Calculated properties

RPBE ΔSCF on r2SCAN+rVV10 geometries predicts that a C atom (in C8H20N2Si; bonded to 2 H, N and C; one of 4 alike) of reacted SiH2(NEt2)2 (split into C8H20N2Si (on Ir) and 2 × H (on Ir)) on bare Ir(111) surface (adsorbed at a surface density of 0.63 × 10¹⁴ per cm²) (remark: its lab check passed, but had no case like this; other products may be lower; a charge-transfer final state, so the main line may lie higher) has a BE(C 1s) relative to the Fermi edge with single-line experimental calibration of 285.85 eV.

ωB97M-V//r2SCAN+rVV10 gives the ligand transfer F* + BCl3 → Cl* + BFCl2, which hands Cl to a top Al atom (originally bonded to 2 O and 2 F) on fluorinated α-Al2O3(0001), with 10.2 F per nm² (1.37 nm² cell) (remark: r2SCAN+rVV10 missed its lab check on barriers; a lower path may exist; a more strongly bound state lies off this path; the starting site has a lower form) an effective barrier including desorption, defined as the largest rise from any state to a later state of 0.36 eV.

DD-PBE0 on HSE06 geometries gives Ag on Zn's site next to S on O's site in wurtzite ZnO (space group P63mc) (charge 0, spin 1/2, about C3v symmetry, nucleus: S with 3 Zn at 2.27 Å and 1 Ag at 2.32 Å, part of the defect, 2.32 Å from the atom with the most spin) a CQ(³³S) of -20.2 MHz and a spin-up minus spin-down electron count in the atom's Voronoi cell of 0.318 electrons.

r2SCAN on HSE06 geometries predicts that C on N's site next to C on N's site in wurtzite AlN (space group P63mc) (charge -1, spin 1/2, about Cs symmetry) has a total spin-up minus spin-down population of the Al atoms of 0.14 electrons, a total spin-up minus spin-down population of the C atoms of 0.73 electrons and a total spin-up minus spin-down population of the N atoms of 0.12 electrons.

rev-vdW-DF2//r2SCAN+rVV10 predicts that the removal of one surface atom as GeO(g) on H-passivated Ge(110), one H per top Ge, with 17.7 nm⁻² O added by adsorption (simulation cell with a 1.36 nm² cross-section parallel to the surface) (remark: not checked against measurements; a rebuilt layer, which a real surface needn't reach; an upper bound) has a lowest-energy removal cost among the sites examined, any ligands taken off the surface of 3.06 eV.

HSE06 on r2SCAN+rVV10 geometries predicts that a freestanding (100)-oriented Hf0.5Zr0.5O2 thin film 6 cation layers thick, cut from the ferroelectric orthorhombic Pca2_1 phase (Ps along c, interleaved Hf and Zr atomic layers, double-sided H2O adsorption, 1 per side per 26 Å² cell) (remark: not checked against measurements; the bare film is only metastable; sensitive to the arrangement of H) has an ionisation energy minus that of the adsorbate-free film (taken from the bulk valence band edge, mean of both sides) of -0.69 eV.

r2SCAN on r2SCAN+rVV10 geometries gives a C atom (in C5HF6O2; bonded to O and 2 C; one of 2 alike) of reacted hexafluoroacetylacetone (enol) (split into C5HF6O2 (on In) and H (on O)) on fluorinated bixbyite In2O3(111) surface (3.4 bridging F/nm²) (adsorbed at a surface density of 0.56 × 10¹⁴ per cm²) (remark: other products may be lower; less sure, as electrons probably drifted into a level that the hole pulls down) a Q_Bader of C (final state, incl. core-hole charge) of -0.31 e and an increase in the adsorbate's Bader electron population with the core hole (an overestimate of the charge transfer) of 0.25.

DFT (LDA) gives layered hexagonal (held flat) AlN with Mg on 25% of the cation sites and Zr on 25% of the cation sites, with the dopants filling adjacent basal planes in turn (fully relaxed Al24Mg12Zr12N48 supercell) (remark: not checked against measurements) an energy referenced to the wurtzite polymorph of -11.0 meV per formula unit.